Simulation summary

Task: estimate the PBE result for MnPtNi6 (P4/mmm).
Answer: cell parameter a 3.611 Å, c lattice constant 7.245 Å, ρ 10.58 g/cm^3, nearest-neighbor distance averaged over all atoms 2.532 Å, shortest Mn nearest-neighbour distance 2.525 Å and distance from manganese to the furthest atom in its first coordination sphere 2.554 Å

Task: estimate the PBE+U result for tetragonal Cu₈NiGdGe₂ (I4₁/amd, No. 141).
Answer: cell parameter a 10.10 Å and c lattice constant 6.595 Å

Task: estimate the PBEsol result for tetragonal SnTiBa₂O₆ (P4/mmm, No. 123) ((110) biaxial strain, ε = +1.5%).
Answer: cell parameter a 5.748 Å, c lattice constant 4.134 Å, ρ 6.534 g/cm^3, nearest-neighbor distance averaged over all atoms 2.180 Å, shortest Sn nearest-neighbour distance 2.064 Å and distance from tin to the furthest atom in its first coordination sphere 2.113 Å

Q: What does r2SCAN give for tetragonal Nb₂KRbO₆ (P4/mmm, No. 123) (+1.6% [001] uniaxial strain)?
A: The cell parameter a is 5.668 Å, the c lattice constant is 4.082 Å, the ρ is 5.145 g/cm^3, the nearest-neighbor distance averaged over all atoms is 2.178 Å, the shortest Rb nearest-neighbour distance is 2.834 Å and the distance from rubidium to the furthest atom in its first coordination sphere is 2.871 Å.

Q: What does r2SCAN give for YFe3 (R-3m) (+1.5% uniaxial strain along [0001])?
A: The cell parameter a is 5.174 Å, the c lattice constant is 24.73 Å, the ρ is 6.686 g/cm^3, the nearest-neighbor distance averaged over all atoms is 2.614 Å, the shortest Y nearest-neighbour distance is 2.987 Å and the distance from yttrium to the furthest atom in its first coordination sphere is 3.511 Å.
Measurements on unstrained YFe3 (PuNi3 type, R-3m) find a = 5.133, c = 24.6 Å.

Task: estimate the PBE+D3(BJ) result for trigonal NbW₂VS₈ (P3m1, No. 156) ((0001) biaxial strain, ε = +0.75%).
Answer: cell parameter a 3.211 Å, c lattice constant 23.79 Å, ρ 6.004 g/cm^3, nearest-neighbor distance averaged over all atoms 2.411 Å, shortest V nearest-neighbour distance 2.360 Å and distance from vanadium to the furthest atom in its first coordination sphere 2.364 Å

Task: estimate the PBE+D3(BJ) result for monoclinic Bi₄AsTe₄I (C2/m, No. 12) ((100) biaxial strain, ε = +3%).
Answer: cell parameter a 19.38 Å, cell parameter along the b axis 4.463 Å, c lattice constant 7.847 Å, ρ 7.627 g/cm^3, nearest-neighbor distance averaged over all atoms 3.093 Å and shortest I nearest-neighbour distance 3.301 Å

Q: What does PBEsol give for rhombohedral GaBAs₂ (R3m, No. 160) ((0001) biaxial strain, ε = +3%)?
A: The cell parameter a is 3.801 Å, the c lattice constant is 18.27 Å, the ρ is 5.021 g/cm^3, the nearest-neighbor distance averaged over all atoms is 2.200 Å, the shortest Ga nearest-neighbour distance is 2.390 Å and the distance from gallium to the furthest atom in its first coordination sphere is 2.453 Å.